Computed values

ZB gallium(III) arsenide, Zn_{Ga}–Si_{As} center, charge -1, spin 1/2, about C3v symmetry, nucleus: As with 4 Ga at 2.45 to 2.46 Å, 8.05 Å from the atom with the most spin, mean of 3 alike
functional: PBEsol on HSE06 geometries
⁷⁵As NQCC: -3.80 MHz
∫(ρ↑ − ρ↓) dV over the atom's Voronoi cell: 0.013 electrons